First-principles data

MoKPO5Cl in P4/nmm, No. 129, (100) face, thickness t = 9.7 Å by DFT-PBEsol -> magnetic moment 0.11 μ_B/atom
TiIrCoSi in F-43m by HSE12s (remark: not the ground state) -> magnetic moment 0.50 μ_B/atom
AuNiPd2 in R-3m, No. 166 by HSE12s -> magnetic moment 0.47 μ_B/atom
PtSnVSe6 in Cm, No. 8, nanosheet, 2L by DFT-r2SCAN -> magnetic moment 0.11 μ_B/atom